First-principles data

Formula  Space group  Method  ΔH_f [eV atom⁻¹]
TiYTa2O8  C2  DFT-PBE  -2.96